Formula; Symmetry; Method; Result
Li2SiTe4Zn; #121; G0W0@r2SCAN; "G₀W₀ conduction-band complexity factor 2.1; G₀W₀ conduction-band effective mass in the light-mass direction 0.28 m0; G0W0 electron effective mass along the heaviest direction 0.34 m0; assured G₀W₀ conduction-band complexity factor 1.4; assured m*_DOS,e (G₀W₀) 0.32 m0"
monoclinic AlNbO4; -; G0W0@r2SCAN; "G₀W₀ conduction-band complexity factor 3.8; G₀W₀ conduction-band effective mass in the light-mass direction 0.72 m0; assured G₀W₀ conduction-band complexity factor 2.7; assured m*_DOS,e (G₀W₀) 2.70 m0"
Nb6O16Sr; #8; G0W0@r2SCAN; "G₀W₀ conduction-band complexity factor 1.9; G₀W₀ conduction-band effective mass in the light-mass direction 0.68 m0; G0W0 electron effective mass along the heaviest direction 1.99 m0; assured G₀W₀ conduction-band complexity factor 1.9; assured m*_DOS,e (G₀W₀) 1.55 m0"
chalcopyrite ZnSiAs2; I-42d; G0W0@r2SCAN; "G₀W₀ conduction-band complexity factor 2.1; G₀W₀ conduction-band effective mass in the light-mass direction 0.31 m0; G0W0 electron effective mass along the heaviest direction 0.50 m0; assured G₀W₀ conduction-band complexity factor 1.3; assured m*_DOS,e (G₀W₀) 0.44 m0"
chalcopyrite AgAlSe2; -; G0W0@r2SCAN; "G₀W₀ conduction-band complexity factor 1; G₀W₀ conduction-band effective mass in the light-mass direction 0.16 m0; G0W0 electron effective mass along the heaviest direction 0.17 m0; assured G₀W₀ conduction-band complexity factor 1; assured m*_DOS,e (G₀W₀) 0.16 m0"
Ag2O3Si; #19; G0W0@r2SCAN; "G₀W₀ conduction-band complexity factor 1; G₀W₀ conduction-band effective mass in the light-mass direction 0.41 m0; G0W0 electron effective mass along the heaviest direction 0.57 m0; assured G₀W₀ conduction-band complexity factor 1; assured m*_DOS,e (G₀W₀) 0.48 m0"
orthorhombic perovskite CaO3Ti; -; G0W0@r2SCAN; "G₀W₀ conduction-band complexity factor 1.7; G₀W₀ conduction-band effective mass in the light-mass direction 0.77 m0; G0W0 electron effective mass along the heaviest direction 1.05 m0; assured G₀W₀ conduction-band complexity factor 1.7; assured m*_DOS,e (G₀W₀) 1.29 m0"
Ca10InNb5O24; P1; G0W0@r2SCAN; "G₀W₀ conduction-band complexity factor 2.1; G₀W₀ conduction-band effective mass in the light-mass direction 1.20 m0; assured G₀W₀ conduction-band complexity factor 2; assured m*_DOS,e (G₀W₀) 3.18 m0"
AgAlCd2Te4; #121; G0W0@r2SCAN; "G₀W₀ conduction-band complexity factor 0.9; G₀W₀ conduction-band effective mass in the light-mass direction 0.12 m0; G0W0 electron effective mass along the heaviest direction 0.13 m0; assured G₀W₀ conduction-band complexity factor 0.9; assured m*_DOS,e (G₀W₀) 0.12 m0"
Ba4O12TiZr3; #123; G0W0@r2SCAN; "G₀W₀ conduction-band complexity factor 1.8; G₀W₀ conduction-band effective mass in the light-mass direction 0.57 m0; assured G₀W₀ conduction-band complexity factor 1.8; assured m*_DOS,e (G₀W₀) 1.26 m0"
orthorhombic NaTaO3; Pnma; G0W0@r2SCAN; "G₀W₀ conduction-band complexity factor 1.3; G₀W₀ conduction-band effective mass in the light-mass direction 0.39 m0; G0W0 electron effective mass along the heaviest direction 0.66 m0; assured G₀W₀ conduction-band complexity factor 1.3; assured m*_DOS,e (G₀W₀) 0.61 m0"
hexagonal perovskite Ba5O15Ta4; -; G0W0@r2SCAN; "G₀W₀ conduction-band complexity factor 1.5; G₀W₀ conduction-band effective mass in the light-mass direction 0.80 m0; assured G₀W₀ conduction-band complexity factor 1.5; assured m*_DOS,e (G₀W₀) 1.58 m0"
K2O9Ti4; #12; G0W0@r2SCAN; "G₀W₀ conduction-band complexity factor 3; G₀W₀ conduction-band effective mass in the light-mass direction 1.00 m0; assured G₀W₀ conduction-band complexity factor 2.6; assured m*_DOS,e (G₀W₀) 4.95 m0"
SeTe4Zn5; #156; G0W0@r2SCAN; "G₀W₀ conduction-band complexity factor 0.9; G₀W₀ conduction-band effective mass in the light-mass direction 0.18 m0; G0W0 electron effective mass along the heaviest direction 0.75 m0; assured G₀W₀ conduction-band complexity factor 0.9; assured m*_DOS,e (G₀W₀) 0.23 m0"
SnTe; #62; G0W0@r2SCAN; "G₀W₀ conduction-band complexity factor 7; G₀W₀ conduction-band effective mass in the light-mass direction 0.07 m0; G0W0 electron effective mass along the heaviest direction 1.72 m0; assured G₀W₀ conduction-band complexity factor 7; assured m*_DOS,e (G₀W₀) 0.69 m0"
Au2GeO3; #19; G0W0@r2SCAN; "G₀W₀ conduction-band complexity factor 1.9; G₀W₀ conduction-band effective mass in the light-mass direction 0.72 m0; assured G₀W₀ conduction-band complexity factor 1.9; assured m*_DOS,e (G₀W₀) 1.82 m0"